| crystal | symmetry | system | functional | remark | result |
|---|---|---|---|---|---|
| tetragonal Mg₂HfZrRh₄ | #123 | neutral missing magnesium atom (site 1 of 2), 32-atom supercell | r2SCAN | - | average outward displacement of the defect's nearest neighbors -0.002 Å; maximum host-atom displacement Δr_max 0.055 Å |
| monoclinic Fe₂Co₃Ga | #12 | - | r2SCAN | - | atomic volume 12 Å^3/atom |
| CsYMnBr6 | P312 | (11-20) surface, 10.5 Å film | LDA | - | ionisation energy 5.8 eV |
| (010) monoclinic PbCdSn₂Te₄ surface | #12 | 4.4 Å thick film | PBEsol | - | ionisation energy 4.7 eV |
| orthorhombic Nb₈Al | #69 | zirconium substitutional on niobium (next to 2 Al and 12 Nb), 12.5% Zr substitution | SCAN | - | density of states within about 0.4 eV of the Fermi energy 1.052 states/eV per atom |
| monoclinic Y₄Ir₄Ga | #12 | neutral missing yttrium atom (7-fold site), 27-atom supercell | LDA | - | density of states within about 0.4 eV of the Fermi energy 0.582 states/eV per atom |
| tetragonal MnN (manganese mononitride) | #139 | boron substitutional on nitrogen, substitution level 1/16 | SevenNet-0 (machine-learned potential) | doubtful | substitution energy E_sub 0.9 eV |
| triclinic SrPtAu₁₁ | #2 | - | r²SCAN+SOC | - | density of states within about 0.4 eV of the Fermi energy 0.281 states/eV per atom |